BaRhSbO<sub>6</sub> (space group #149) by SevenNet-l3i5 (machine-learned potential) → shear modulus (Hill average) 33.30 GPa, Young's modulus (Hill average) 87.71 GPa, elastic constant C11 153.9 GPa, elastic constant C12 82.39 GPa, elastic constant C13 47.09 GPa, elastic constant C33 95.32 GPa